r2SCAN meta-GGA run on glassy InGaZnO4, O atom (bonded to 1 In, 2 Ga and 1 Zn; 3.44 Å from the defect) at interstitial H (charge +1; as a hydroxyl; nearest metals Zn at 2.2 Å, Ga at 2.4 Å, In at 2.7 Å, Ga at 2.8 Å and In at 2.9 Å) (remark: not checked against measurements; a learned potential made the glass; without the cell's charged background, about 0.2 eV higher per unit of positive charge; with the core hole its sign may differ) finished: initial-state contribution to the O 1s binding energy shift from the average over O atoms in the defect-free film = 0.35 eV, change in the atom's initial-state O 1s binding energy on introducing the defect = 0.04 eV